Simulation summary

## loss of one H atom from adsorbed HCOOH to the Mo(321) surface, leaving COOH* and H*
harmonic transition-state theory on r2SCAN+rVV10//rev-vdW-DF2 results
remark: the same calculation in rev-vdW-DF2 missed its lab check on barriers
log10 of the forward rate constant in s⁻¹ (200 °C): 10.9
log10 of the forward rate constant in s⁻¹ (300 °C): 11.2
log10 of the forward rate constant in s⁻¹ (400 °C): 11.5
log10 of the backward rate constant in s⁻¹ (300 °C, per site at unit coverages): 4.1
log10 of the reaction probability per collision from the gas (300 °C): 0.0

## reaction Ru(C2H5)Cp(CO)2* + O* → Ru(C2H5)Cp(CO)* + CO2* on Ru(0001) precovered with 5.0 O per nm², 1.59 nm² cell
harmonic transition-state theory on r2SCAN+rVV10//rev-vdW-DF2 results
remark: the same calculation in rev-vdW-DF2 missed its lab check on clean surfaces' barriers; the barrier may be too low, as DFT didn't follow the whole path; DFT didn't follow the whole path; may be too fast, as any rise to the separated fragments isn't counted
log10 of the forward rate constant in s⁻¹ (200 °C, per site at unit coverages): -3.3
log10 of the forward rate constant in s⁻¹ (300 °C, per site at unit coverages): -0.6
log10 of the forward rate constant in s⁻¹ (400 °C, per site at unit coverages): 1.3

## reaction (Cp)* → cyclo[CCHCHCHCH]* + H* on Rh(111) precovered with 3.0 I per nm², 1.01 nm² cell
harmonic transition-state theory on r2SCAN+rVV10//rev-vdW-DF2 results
remark: the same calculation in rev-vdW-DF2 missed its lab check on clean surfaces' barriers; the slab's lower magnetic state isn't used
log10 of the forward rate constant in s⁻¹ (200 °C): 1.9
log10 of the forward rate constant in s⁻¹ (300 °C): 3.9
log10 of the forward rate constant in s⁻¹ (400 °C): 5.3
log10 of the backward rate constant in s⁻¹ (300 °C, per site at unit coverages): 8.4

## the reaction CH3CH(CH2)OH* → CH2CH(CH2)OH* + H* on Ir(111)
harmonic transition-state theory on rev-vdW-DF2 results
remark: this method missed its lab check on barriers
log10 of the forward rate constant in s⁻¹ (200 °C): 7.5
log10 of the forward rate constant in s⁻¹ (300 °C): 8.4
log10 of the forward rate constant in s⁻¹ (400 °C): 9.0
log10 of the backward rate constant in s⁻¹ (300 °C, per site at unit coverages): 5.3